rigid-ion Morse (force field) predicts that ZnMgO2 in R-3m (-1.5% (0001) biaxial strain, out-of-plane dimension fixed) has a ΔE vs. the undeformed cell of 5.860 meV per atom and an average in-plane stress (tensile positive) of -7.029 GPa.